Computed values

DFT (PBEsol) run on ZrSi₂ (space group Cmcm), Cu_Si, Si 4c site with nearest-neighbor Si at 2.39 Å (remark: not checked against measurements) finished: ΔE_f relative to the most stable Cu site (Zr-rich limit set by E_f = 0 for a native defect) = 0.01 eV, ΔE_f relative to the most stable Cu site (Si-rich limit set by E_f = 0 for a native defect) = 0.81 eV, formation energy above that of the most favorable Cu site, for chemical potentials at the middle of their allowed range = 0.01 eV
transition-state theory on r²SCAN+rVV10 run on clean (0001) surface of cobalt, reaction Ru(tmm)(CO)3 → Ru(tmm)(CO)2* + CO* (Ru(tmm)(CO)3 = tricarbonyl(trimethylenemethane)ruthenium) at a full inhibitor layer of acetic acid (bound by AcOH → C2H3O2* + ½ H2; 6.8 per nm²), 1.47 nm² surface unit cell, gas-phase pressure of 10 Pa (remark: not checked against measurements; a structure isn't fully relaxed; a surface atom is drawn up, over an unknown barrier; from a constrained structure, not a true saddle; the inhibitors move aside, over an unknown barrier; with estimated vibrations) finished: log₁₀ of the Arrhenius prefactor for the surface reaction starting from the adsorbed state, in s⁻¹, at 250 °C = 12.5, log10 of the surface reaction rate constant relative to the adsorbed state, k in s⁻¹, T = 250 °C = -17.5
PBEsol on r²SCAN+rVV10 geometries run on (Nb, N) co-substituted perovskite SrTiO₃ (1 Nb on Ti sites and 1 N on O sites per 8 formula units), lowest-energy config. found, stress = 0, SG P1, pseudocubic a ≤ b ≤ c (remark: not checked against measurements) finished: average Born effective charge of Sr along the a axis = 2.53 e, site-averaged b-axis Born effective charge of strontium = 2.53 e, mean cc component of the Born effective charge tensor of Sr = 2.58 e, average Born effective charge of Ti along the a axis = 7.01 e, site-averaged b-axis Born effective charge of titanium = 7.08 e, mean cc component of the Born effective charge tensor of Ti = 6.65 e
binary-encounter-Bethe (BEB) theory on Hartree-Fock orbitals with an ωB97M-V threshold run on gaseous AlF3(thf), name: trifluoro(tetrahydrofuran)aluminium (remark: not checked against measurements) finished: electron-impact total ionization cross section (TICS) at 12 eV = 0.0124 Å², electron-impact total ionization cross section (TICS) at 15 eV = 0.306 Å², electron-impact total ionization cross section (TICS) at 20 eV = 2.47 Å², electron-impact total ionization cross section (TICS) at 30 eV = 7.33 Å², electron-impact total ionization cross section (TICS) at 50 eV = 12.4 Å², electron-impact total ionization cross section (TICS) at 70 eV = 14.2 Å²
transition-state theory on HSE06-D3(BJ)//r²SCAN+rVV10 run on α-cristobalite SiO2(101) with 4.9 NH2 per nm², aniline adsorbed, 1.63 nm² cell, gas at 10 Pa (remark: not checked against measurements; the slab has a lower form; the surface is metastable, as it has a lower form) finished: log10 θ_eq of the intact molecule at 250 °C, neglecting reactions = -6.2
HSE06 on r²SCAN geometries run on amorphous In-Ga-Zn-O (In:Ga:Zn = 4:2:3), O atom (bonded to 3 In and 1 Zn; 3.41 Å from the defect) at an O vacancy (charge +2; the missing O was bonded to 2 In, 1 Ga and 1 Zn; nearest metals Zn at 2.0 Å, In at 2.3 Å, In at 2.4 Å, Ga at 2.5 Å and Ga at 2.7 Å) (remark: such values missed their lab check; a learned potential made the glass) finished: ¹⁷O quadrupolar coupling constant C_Q = 4.32 MHz
DD-RSH-CAM run on HfZrO4 (space group Cmmm), interstitial W finished: nearest-neighbour W–O distance, charge state 0 = 2.13 angstrom, nearest-neighbour W–O distance, charge state -2 = 2.12 angstrom, nearest-neighbour W–O distance, charge state -4 = 2.13 angstrom
HSE06 + a hydrogenic model with r²SCAN's band mass run on γ-InSe, Mgᵢ (remark: a lower state may be missing; not converged with the cell's size; this method missed its lab check) finished: transition level ε(0/+) measured from the VBM = 1.14 eV, transition level ε(0/+) measured down from the CBM = 0.02 eV
r²SCAN+rVV10 run on shorted FeCAP made of (001)-oriented Pca21 Hf₀.₅Zr₀.₅O₂ and Mo(110) electrodes, 8 cation planes thick, ordered alloy, bcc Mo strained to fit the film, abrupt single-domain model, polarization counted from cubic fluorite, with Ta in place of all the outermost cations and 1/2 O added for each outermost cation at its top interface, at the top electrode (remark: this method missed its lab check; includes any change in the interface's bonding) finished: change in the interfacial barrier E_C − E_F on ferroelectric switching (P away from minus toward the electrode) = 0.79 eV, n-type SBH difference between polarization states (away from minus toward the electrode, scaled to large film thickness) = 0.87 eV, effective screening length λ_eff = 0.071 angstrom
r²SCAN+rVV10 run on Ru(EtCp)2 adsorbed on diamond(100)-(2×1), with one H on each dimer atom, not dissociated, surface concentration 0.99E14 cm-2 finished: closest nonbonded H···H contact between adsorbate and surface = 2.04 angstrom, largest change in Ru–C bond distance upon adsorption = -0.013 angstrom
PBE0-D3(BJ) run on gas-phase reaction AlMe2(NEt2) → AlMe(NEt2) + Me (remark: not checked against measurements) finished: bond dissociation enthalpy, ΔH_298 = 335.4 kJ/mol, reaction entropy ΔS_r (298 K, 1 bar) = 158 J/(mol K)
r²SCAN-D4//ωB97X-D3(BJ) run on loss of H⁻ from TaHF on gas-phase electron attachment to leave neutral TaF (remark: not checked against measurements; a ground state's spin is unsure) finished: 0 K thermochemical limit for the reaction = 2.43 eV
r²SCAN with HSE06 band edges + a hydrogenic model with r²SCAN's band mass run on cubic perovskite SrTiO₃, Coᵢ, best-case growth conditions for incorporation, μ_Co = 0 eV with the elemental standard state as zero (remark: a lower state may be missing; not checked against measurements) finished: formation energy at the VBM for charge state 0 = 4.24 eV
ωB97X-D3(BJ) run on gas-phase reaction Ru(C6H6) + Si(OH)4 → RuH(OSi(OH)3)(C6H6), second reactant: a molecular model of a silanol, in a model with no Si-H; surface modeled: silica finished: r(H···O) in the product (cleaved bond) = 2.45 angstrom, Mayer bond order of the broken H-O bond in the product = 0.00, length of the newly formed Ru–H bond in the product = 1.60 angstrom, Mayer bond order of the product's new ruthenium–hydrogen bond = 0.92, length of the newly formed Ru–O bond in the product = 1.96 angstrom, Mayer bond order of the product's new ruthenium–oxygen bond = 0.61
rev-vdW-DF2//r²SCAN+rVV10 run on (0001) surface of LaF₃, reaction La* + F* + Ga(NMe2)3(g) → La(NMe2)* + GaF(NMe2)2(g) at a top La atom (originally bonded to 9 F), 1.33 nm² surface cell (remark: not checked against measurements) finished: reaction energy of the ligand's uptake = 1.05 eV
DFT (LDA) run on nonpolar layered hexagonal AlN with its layers kept flat and 33.3% of its cation sites taken by Sc in unbroken chains along c, supercell of Al₃₂Sc₁₆N₄₈, σ_ij = 0 for all components finished: cell length a = 3.397 angstrom, lattice constant c = 4.267 angstrom
B2GP-PLYP-D3(BJ)//ωB97X-D3(BJ) run on gaseous CFCl2, name: dichlorofluoromethyl radical finished: adiabatic IE = 8.18 eV, AEA = 1.96 eV
scalar-relativistic LDA run on isolated neutral N–Sb diatomic system, lowest electronic state found, relative to the separated-atom limit (remark: not checked against measurements) finished: interaction potential at an internuclear distance of 0.45 Å = 1008.0 eV, interaction potential at an internuclear distance of 0.5 Å = 747.1 eV, interaction potential at an internuclear distance of 0.6 Å = 420.2 eV, interaction potential at an internuclear distance of 0.7 Å = 246.6 eV, interaction potential at an internuclear distance of 0.8 Å = 151.1 eV, interaction potential at an internuclear distance of 0.9 Å = 95.53 eV
optB88-vdW//r²SCAN+rVV10 run on 0.50 ML O/Mo(110) in the (2×1) phase (3-fold hollow sites), reaction Hf(NMe2)4 → C8H23HfN4* + H* (by C-H scission, with the H going to the surface's O; Hf(NMe2)4 = tetrakis(dimethylamido)hafnium), 1.12 nm² supercell (remark: not checked against measurements; other bonds change too) finished: reaction energy with the products still adsorbed, referenced to the separated reactants = -2.15 eV
ωB97M-V//r²SCAN+rVV10 run on O2 adsorbed on β-Si3N4(0001) with 6.0 F and 6.0 NH per nm², coverage 0.67 per nm², intact (remark: not checked against measurements) finished: adsorption energy (negative if bound) = -0.15 eV
PBE0-D3(BJ) run on gas-phase reaction TiCp2Cl2 + H2 → TiCpHCl2 + CpH (remark: not checked against measurements) finished: ΔH‡ (298 K), one step, relative to separated reactants = 168.8 kJ/mol, ΔS_act at 298 K, 1 bar (one step, reactants at infinite separation) = -103 J/(mol K)
DFT (r2SCAN) run on F_i defect in amorphous In-Ga oxide, cation ratio In:Ga = 3:1, charge -1, as a fluoride ion, with F bonded to In at 2.13 Å, In at 2.22 Å, Ga at 2.33 Å (remark: a learned potential made the glass) finished: highest harmonic LVM wavenumber of the defect in a rigid host = 449 cm⁻¹, q_Bader of that F = -0.80 e
transition-state theory on rev-vdW-DF2//r²SCAN+rVV10 (no better than guessing on published processes) run on bare W(110) versus 4H-SiC(0001), with one OH on each top Si atom, initial uptake of tetrakis(dimethylamido)hafnium after the inhibitor (dimethylamino)trimethylsilane (100 Pa; a layer with a one-molecule gap in each cell wherever it stays), precursor at 10 Pa (remark: this method missed its lab check on sticking probabilities; first steps on ideal surfaces, not a film's selectivity; this approach missed its lab check on selectivity; uptake on W(110) may be too high; uptake on hydroxylated SiC may be too high) finished: log10 of the uptake rate on W(110) over that on hydroxylated SiC at 150 °C = 1.1, log10 of the uptake rate on W(110) over that on hydroxylated SiC at 250 °C = 3.1, log10 of the uptake rate on W(110) over that on hydroxylated SiC at 350 °C = 4.4
PBEsol on r²SCAN geometries run on ZnSe (space group F4̄3m), anti-phase boundary on the (110) plane, after in-plane rigid-body translation from the ideal configuration (remark: not checked against measurements) finished: planar fault energy = 1755 mJ/m²
r²SCAN on r²SCAN+rVV10 geometries run on Si(100)-(2×1), with one H on each dimer atom, Zr atom (bonded to 4 Cl and H) of intact adsorbed ZrCl4, coverage 0.85 per nm² (remark: less sure, as electrons probably drifted into a level that the hole pulls down) finished: final-state partial charge on Zr from Bader analysis, including the charge of the core hole = 2.21 e, screening electrons gained by the adsorbate with the core hole (Bader count, which overstates charge transfer) = 0.22
HSE06 on r²SCAN+rVV10 geometries run on non-polar orthorhombic Hf₀.₇₅Zr₀.₂₅O₂ (space group Pbcn), zero external stress, random alloy modelled by one Hf₂₄Zr₈O₆₄ SQS (remark: not checked against measurements) finished: top of the occupied states relative to that of the polar Pca2_1 phase, anion-aligned = -0.42 eV, CBM relative to the polar Pca21 phase's CBM, anion-aligned = 0.12 eV
ωB97M-V//PBE0-D3(BJ) run on gas-phase reaction MoF → Mo + F finished: bond dissociation enthalpy, ΔH_298 = 472.6 kJ/mol, G(products) − G(reactants) at 298 K and 1 bar = 445 kJ/mol, G(products) − G(reactants) at 500 K and 1 bar = 425 kJ/mol, G(products) − G(reactants) at 700 K and 1 bar = 406 kJ/mol
r²SCAN+rVV10//rev-vdW-DF2 run on decomposition of adsorbed Ta(NH)Cl to adsorbed Ta(NH) and adsorbed Cl on the nitrogen-terminated (101̄1) face of ε-TaN (remark: this method puts whole depositions too far uphill) finished: reaction energy with each species adsorbed separately = 0.32 eV
r²SCAN+rVV10 run on H/Si(001)-(2×1), reaction Si3H8(g) + H* → SiH3* + Si2H6(g) (exchange with a surface group; the molecule's Si atom gives one of its own H atoms to the leaving group, and takes the surface's) at a surface Ge atom next to Ge, 2.36 nm² surface cell finished: TS distance between the Si and Ge atoms that become bonded = 3.58 angstrom, TS bond distance Si-H, shorter of the two bonds formed in the reaction = 1.61 angstrom, TS bond distance Si-H, longer of the two bonds formed in the reaction = 2.13 angstrom, transition-state interatomic distance of the Si–Si bond broken in the reaction = 2.90 angstrom, TS bond length of the Si–H bond that is cleaved = 1.67 angstrom, TS bond length of the Ge–H bond that is cleaved = 1.58 angstrom
scalar-relativistic LDA run on isolated neutral C–Re diatomic system, lowest electronic state found, relative to the separated-atom limit (remark: not checked against measurements) finished: interaction potential at an internuclear distance of 0.5 Å = 678.2 eV, interaction potential at an internuclear distance of 0.6 Å = 374.1 eV, interaction potential at an internuclear distance of 0.7 Å = 211.4 eV
harmonic transition-state theory on rev-vdW-DF2 run on surface reaction CH₃CCH₂_ads → CH₃CCH_ads + H_ads on single-crystal W(110) (remark: this method missed its lab check on barriers; the saddle is mainly another motion than the bond's breaking) finished: log10 of the rate constant of the forward reaction in s⁻¹ at 200 °C = 12.6, log10 of the rate constant of the forward reaction in s⁻¹ at 300 °C = 12.6, log10 of the rate constant of the forward reaction in s⁻¹ at 400 °C = 12.7, lg(k_rev/s⁻¹) at 300 °C, site-normalised, unit coverages = 0.0
r²SCAN+SOC run on IrIn₂ (space group Fddd), r2SCAN-relaxed structure, a < b < c finished: ballistic conductance per unit area across the (111) plane = 0.505 ×10¹⁵ S/m²